Simulation summary

trigonal LiCu2Se2 (lithium copper selenide) [P-3m1] by r2SCAN => Cu 3d electron count per atom (filled states) 9.7, occupied Cu 3d band center relative to the Fermi level -2.33 eV, Se 4p electron count per atom (filled states) 5.0, occupied Se 4p band center relative to the Fermi level -3.38 eV